Compound & Theory & Remark & Adatom adsorption energy at the lower step edge, referenced to the isolated atom (negative if bound) [eV] \\
\hline
Zn/Rh(111) (single adatom, B step, triangular microfacet) & r2SCAN+rVV10 & this method missed its lab check on metal adatoms; the slab's magnetism may be an artefact & -2.808 \\
single Au adatom at a type-A step edge (square microfacet) of Hf(0001) & PBEsol & the same calculation in r2SCAN+rVV10 missed its lab check on metal adatoms & -5.248 \\